First-principles data

| compound | symmetry | case | method | remark | result |
|---|---|---|---|---|---|
| second intermediate in the aqueous cleavage of the Si-Si bond of SiH(OSiH3)(SiH3)-SiH3 (a cluster model of silicon's native oxide) by HF2⁻ with NH4⁺ | - | 3 further explicit waters, etchant at 1 mol/L, its parts already together, associative path; at this point: with the bond broken and a new group on the center | ωB97M-V/SMD//B3LYP-D4 | - | partial charge on the central Si from IAO population analysis 1.27 e; IAO atomic charge on the departing Si atom -0.27 e; Wiberg bond order (WBO) of the new silicon–fluorine bond 0.59 |
| reaction Ru(chd)(CO)3* → Ru(chd)(CO)2* + CO* on Al-terminated RuAl(100) precovered with 1.2 chd per nm² | - | 1.61 nm² cell, chd: 1,3-cyclohexadiene | rev-vdW-DF2 | this method missed its lab check on clean surfaces' barriers; the saddle has no imaginary mode on a rigid slab; DFT didn't follow the whole path | activation energy (E$_a$) relative to the adsorbed reactant state 0.95 eV |
| oxygen vacancy (V_O) in the vicinity of the Al$_2$SiO$_5$/GaN(0001) interface | - | 0.8 Å into the amorphous Al2SiO5 from interface 1, the Ga face, (0001), of GaN against Al2SiO5, total charge +2, reaction: H in the O vacancy + H on a nearby anion → the vacancy + H2 | HISS | one path at one site in one model; not checked against measurements | energy of the transition state relative to the final state 0.59 eV |
| Ge(100)-(2×1) with every dimer capped by one OH and one H, the OH groups aligned on one side of the row | - | N atom (in C4H12NSi; bonded to 2 C and Si; accepting an H bond from O) of the adsorbed product of the step O-H* + SiH2(NEt2)2 → O-SiH2(NEt2)* + HNEt2, coverage 0.78 per nm² | PBEsol ΔSCF on r2SCAN+rVV10 geometries | its lab check passed, but had no case like this; the product may have lower forms | E$_B$(N 1s) (adsorbate-free surface E$_{vac}$ = 0, calibrated to one experimental line) 403.40 eV |
| adsorbate-free β-Si$_3$N$_4$(0001) | - | C atom (bonded to H, 2 C and Pt; one of 2 alike) of intact adsorbed Pt(MeCp)Me3, coverage 0.67 per nm² | r2SCAN on r2SCAN+rVV10 geometries | the surface is metastable, as it has a lower form; partly dissociated, with a bond stretched by over 18%; at best metastable, as a reacted form is lower | initial-state Bader charge of C (no core hole) -0.02 e; QTAIM charge of C in the presence of the core hole, including the hole's charge -1.19 e; ΔN$_{Bader}$ of the adsorbate (core-hole state minus ground state, overestimates charge transfer) 0.20; spread of initial-state C 1s binding-energy shifts over like sites (maximum minus minimum) 0.12 eV |
| amorphous oxide with a metal composition of In:Ga:Zn = 5:1:3 | - | O atom (bonded to 2 In and 1 Ga; 3.39 Å from the defect) at an O vacancy with one H 2.5 Å away (charge -1; as H on metal; the missing O was bonded to 3 In and 1 Zn; the metals nearest to the vacant site are In at 1.6 Å, In at 1.8 Å, Zn at 2.7 Å, In at 2.7 Å and In at 3.3 Å) | LAK on r2SCAN geometries | such values missed their lab check; a learned potential made the glass; metals trap two of the electrons, and in HSE06 such forms are almost never as stable as charge +1 | ¹⁷O quadrupolar coupling constant C_Q 3.82 MHz |
| NiSi | Pnma | Al-N pair (Al on Si's site and N off-centre on a vacant Ni site), MnP type structure, 96-site supercell | PBEsol on rescaled r2SCAN geometries | not checked against measurements; may include binding to the vacancy beside N; the interaction reaches far, so further shells and periodic images may matter | binding energy E$_b$ in the most energetically favorable arrangement identified (positive values indicate attraction) 0.375 eV |
| am-Ga$_2$O$_3$ | - | 14 O atoms (those within 4 Å of the defect) at an O vacancy (charge 0; the missing O was bonded to 4 Ga; nearest metals Ga at 2.0 Å, Ga at 2.1 Å, Ga at 2.3 Å, Ga at 2.3 Å and Ga at 3.1 Å) | r2SCAN | not checked against measurements; a learned potential made the glass | average initial-state O 1s BE shift vs. the same atoms in the defect-free cell 0.04 eV |